DFT results

Calculations on yttrium oxysulfate (C2/c) (at a temperature of 600 K) with r²SCAN yield a lattice thermal conductivity of 2.4 W/(m K), an isotopically pure lattice thermal conductivity of 2.4 W/(m K), a lattice thermal conductivity in 100 nm grains of 2.2 W/(m K), a lattice thermal diffusivity of 0.78 mm²/s, an isochoric heat capacity of 3.11 MJ/(m³ K) and a heat capacity weighted anharmonic linewidth percent of frequency of 3.8.